Computed values

formula & space group & functional & result \\
\hline
FeSb2Sc3Zr3 & P-62m & r²SCAN & electron occupation of the 5s subshell per antimony atom 1.5; centre of gravity of the occupied Sb 5s states with respect to the Fermi energy -9.98 eV; electron occupation of the 5p subshell per antimony atom 3.9; centre of gravity of the occupied Sb 5p states with respect to the Fermi energy -3.25 eV \\
Zn2FeWO6 & P1 & r2SCAN+U & electron occupation of the 3d subshell per zinc atom 9.9; centre of gravity of the occupied Zn 3d states with respect to the top of the valence band -6.01 eV; electron occupation of the 3d subshell per iron atom 6.1; centre of gravity of the occupied Fe 3d states with respect to the top of the valence band -3.35 eV; electron occupation of the 5d subshell per tungsten atom 3.0; centre of gravity of the occupied W 5d states with respect to the top of the valence band -6.06 eV \\
C36H26Cl2N2O8 & P-1 & r2SCAN+rVV10 & electron occupation of the 2p subshell per carbon atom 2.7; centre of gravity of the occupied C 2p states with respect to the top of the valence band -5.10 eV; electron occupation of the 1s subshell per hydrogen atom 0.7; centre of gravity of the occupied H 1s states with respect to the top of the valence band -6.31 eV; electron occupation of the 2p subshell per oxygen atom 4.7; centre of gravity of the occupied O 2p states with respect to the top of the valence band -3.50 eV \\
C20H18S2 & Cmc2_1 & r2SCAN+rVV10 & electron occupation of the 2p subshell per carbon atom 3.1; electron occupation of the 1s subshell per hydrogen atom 0.7; centre of gravity of the occupied H 1s states with respect to the top of the valence band -5.99 eV; electron occupation of the 3p subshell per sulfur atom 4.1; centre of gravity of the occupied S 3p states with respect to the top of the valence band -2.96 eV \\
Cu2ScTe3 & C2/m & r2SCAN+rVV10 & electron occupation of the 3d subshell per copper atom 9.8; centre of gravity of the occupied Cu 3d states with respect to the Fermi energy -2.62 eV; electron occupation of the 3d subshell per scandium atom 1.8; centre of gravity of the occupied Sc 3d states with respect to the Fermi energy -2.09 eV; electron occupation of the 5s subshell per tellurium atom 1.8; centre of gravity of the occupied Te 5s states with respect to the Fermi energy -11.15 eV \\
Co3SiZr3 & C2/m & r²SCAN & electron occupation of the 4d subshell per zirconium atom 3.2; centre of gravity of the occupied Zr 4d states with respect to the Fermi energy -2.18 eV; electron occupation of the 3d subshell per cobalt atom 7.8; centre of gravity of the occupied Co 3d states with respect to the Fermi energy -2.14 eV; electron occupation of the 3p subshell per silicon atom 3.1; centre of gravity of the occupied Si 3p states with respect to the Fermi energy -3.71 eV \\
Ag7Ba2Mg & P-4m2 & r²SCAN & electron occupation of the 5p subshell per barium atom 6.0; centre of gravity of the occupied Ba 5p states with respect to the Fermi energy -14.04 eV; electron occupation of the 4d subshell per silver atom 9.9; centre of gravity of the occupied Ag 4d states with respect to the Fermi energy -4.87 eV \\
C28H28Cl6Fe2N4O2S2 & P-1 & r2SCAN+rVV10 & electron occupation of the 2p subshell per nitrogen atom 3.4; centre of gravity of the occupied N 2p states with respect to the top of the valence band -6.44 eV; electron occupation of the 1s subshell per hydrogen atom 0.6; centre of gravity of the occupied H 1s states with respect to the top of the valence band -7.02 eV; electron occupation of the 3d subshell per iron atom 6.7; centre of gravity of the occupied Fe 3d states with respect to the top of the valence band -0.56 eV \\